Compound, Space group, System, Method, Result, measured
CuBi3, "P-3, No. 147", -, r2SCAN+rVV10, density ρ 9.77 g/cm3; formation energy with respect to competing phases 95 meV per atom; E_coh per atom 2.85 eV atom⁻¹; electronic density of states at the Fermi level N(E_F) 0.33 per eV per atom, -
Sc2IrO5, "Cc, No. 9", -, r²SCAN, density ρ 6.54 g/cm3; formation energy with respect to competing phases 88 meV per atom; E_coh per atom 6.35 eV atom⁻¹; electronic density of states at the Fermi level N(E_F) 0.22 per eV per atom, -
Cu5Te2F, P321, -, r2SCAN+rVV10, density ρ 6.82 g/cm3; formation energy with respect to competing phases 25 meV per atom; E_coh per atom 3.69 eV atom⁻¹; electronic density of states at the Fermi level N(E_F) 0.04 per eV per atom, -
CuSc2GaO6, "C2/m, No. 12", -, r2SCAN+U, density ρ 4.92 g/cm3, -
Tl2Te, P63/mmc, -, r2SCAN+rVV10, density ρ 9.10 g/cm3; formation energy with respect to competing phases 53 meV per atom; E_coh per atom 2.69 eV atom⁻¹, Tl2Te (C2/c): cohesive energy = 2.22 eV per atom (heats of formation)
InF2, "P2/m, No. 10", no spin, r2SCAN+rVV10, density ρ 5.37 g/cm3; E_coh per atom 3.98 eV atom⁻¹, InF2 (phase not stated): density = 6.1 g/cm³
BaYNiO4, "P21/m, No. 11", -, r2SCAN+U, density ρ 6.26 g/cm3; formation energy with respect to competing phases 51 meV per atom; electronic density of states at the Fermi level N(E_F) 0.04 per eV per atom, -
Ni4Pd13Sn3, "P4/mmm, No. 123", -, r²SCAN, density ρ 11.05 g/cm3; formation energy with respect to competing phases 40 meV per atom; E_coh per atom 4.36 eV atom⁻¹; electronic density of states at the Fermi level N(E_F) 0.56 per eV per atom, -